formula & space group & case & functional & result \\
\hline
thiospinel CuIr$_2$S$_4$ (110) & - & S termination above Ir and, on the other side, CuIrS$_2$ termination above S & r²SCAN & mean surface energy 1.10 J/m²; mean tensile surface stress averaged over directions 0.6 N/m \\
Hg2Ge2AsP3 & C2 & (100) surface, ending in HgGe over 2 P and, on the other side, ending in AsP over HgGe & r²SCAN & mean surface energy 0.79 J/m²; mean tensile surface stress averaged over directions 1.0 N/m \\
Ba$_3$IrO$_7$ (001) & #127 & Ba$_2$O termination above 2 O and, on the other side, 2 O termination above BaIrO$_2$ & r²SCAN & mean surface energy 0.91 J/m²; mean tensile surface stress averaged over directions 0.4 N/m \\
AgCuIn2S4 & I-4 & (110) surface, ending in S over AgIn and, on the other side, ending in CuInS2 over S & r²SCAN & mean surface energy 0.48 J/m²; mean tensile surface stress averaged over directions 0.3 N/m \\
V2O3 & Iba2 & (011) surface, ending in VO2 over V2O2 and, on the other side, ending in O over VO, O and 2 V & r2SCAN+U & mean surface energy 1.42 J/m²; filled surface states above valence top 0.21 eV; mean tensile surface stress averaged over directions 1.2 N/m \\
Cu3Si & I4/mmm & (101) surface, ending in Cu over Cu and Si and, on the other side, ending in Cu over Si & r²SCAN & mean surface energy 1.60 J/m²; mean tensile surface stress averaged over directions 0.9 N/m \\
KCuAlF$_6$ (001) & #62 & 2 F termination above F and, on the other side, K termination above 3 F & r²SCAN & mean surface energy 0.69 J/m²; empty surface states below conduction bottom 0.25 eV; mean tensile surface stress averaged over directions -0.2 N/m \\
MgNi$_2$O$_4$ (001) & #88 & 2 O termination above 2 Ni and, on the other side, Mg termination above 2 O & r²SCAN & mean surface energy 1.21 J/m²; mean tensile surface stress averaged over directions 2.6 N/m \\
Y$_2$MgSi$_2$ (110) & #127 & 2 Mg termination above Y and, on the other side, Y termination above Si & r²SCAN & mean surface energy 1.52 J/m²; mean tensile surface stress averaged over directions 0.9 N/m \\
AgCoPtO4 & Imma & (001) surface, ending in half a plane of Ag over 2 O & r2SCAN+U & mean surface energy 1.46 J/m²; mean tensile surface stress averaged over directions 0.8 N/m \\
CaZn$_7$O$_8$ (10-10) & #156 & Zn$_2$O termination above O and, on the other side, CaZnO$_2$ termination above Zn$_2$O$_2$ & r²SCAN & mean surface energy 0.91 J/m²; filled surface states above valence top 0.52 eV; mean tensile surface stress averaged over directions -0.4 N/m \\
Y$_2$Au$_2$In (110) & #127 & 2 In termination above Y and, on the other side, Y termination above Au & r²SCAN & mean surface energy 1.27 J/m²; mean tensile surface stress averaged over directions 0.7 N/m \\
Sc$_6$CN$_2$ (001) & #12 & half a plane of N termination above Sc, Sc and N and, on the other side, half a plane of N termination above Sc, Sc and C & r²SCAN & mean surface energy 1.91 J/m²; mean tensile surface stress averaged over directions 0.4 N/m \\
TaCr$_2$ (100) & #227 & Ta termination above 2 Cr and, on the other side, 2 Cr termination above Ta & r²SCAN & mean surface energy 3.63 J/m²; mean tensile surface stress averaged over directions 3.5 N/m \\
Sc$_4$InAl$_3$ (010) & #51 & InAl termination above 2 Sc and, on the other side, 2 Sc termination above 2 Al & r²SCAN & mean surface energy 1.50 J/m²; mean tensile surface stress averaged over directions 1.5 N/m \\
hexagonal HfRuP (10-10) & - & Ru termination above P and, on the other side, HfRuP termination above Ru & r²SCAN & mean surface energy 2.18 J/m²; mean tensile surface stress averaged over directions 3.1 N/m \\
La$_2$Ni$_2$Al (110) & #15 & 2 La termination above Ni and, on the other side, Ni termination above La & r²SCAN & mean surface energy 1.01 J/m²; mean tensile surface stress averaged over directions 1.5 N/m \\
Zr6Pt7Al16 & Fm-3m & (111) surface, ending in 3 Zr over 3 Al and, on the other side, ending in 3 Al over Pt4Al2 & r²SCAN & mean surface energy 1.71 J/m²; mean tensile surface stress averaged over directions 2.4 N/m \\
EuCo$_2$Al$_9$ (11-20) & #191 & 2 Al termination above 2 Al and EuCo$_2$Al$_3$ and, on the other side, 2 Al termination above EuCo$_2$Al$_3$ & r²SCAN & mean surface energy 1.53 J/m²; mean tensile surface stress averaged over directions 0.8 N/m \\
CdZnO2 & Pna21 & (110) surface, ending in ZnO over ZnO and, on the other side, ending in O over Zn & r²SCAN & mean surface energy 1.05 J/m²; mean tensile surface stress averaged over directions -0.7 N/m \\
MnTiVSe$_2$S$_2$ (001) & #8 & Se termination above V and, on the other side, Se termination above TiS & r²SCAN & mean surface energy 0.34 J/m²; mean tensile surface stress averaged over directions 1.0 N/m \\
GdTe & Fm-3m & (111) surface, ending in Gd over Te and, on the other side, ending in Te over Gd & r2SCAN+rVV10 & mean surface energy 1.07 J/m²; mean tensile surface stress averaged over directions 0.8 N/m \\
HfRh$_3$B (100) & #221 & HfRh termination above Rh$_2$B and, on the other side, Rh$_2$B termination above HfRh & r²SCAN & mean surface energy 2.28 J/m²; mean tensile surface stress averaged over directions 2.6 N/m \\
CuMnCr4Se8 & F-43m & (311) surface, ending in Cr (out of 3 Cr) over 2 Se (out of 3 Se) and Cr and, on the other side, ending in Se (out of 3 Se) over Se, Mn, 2 Cr (out of 3 Cr) and Cu & r²SCAN & mean surface energy 0.66 J/m²; mean tensile surface stress averaged over directions 0.1 N/m \\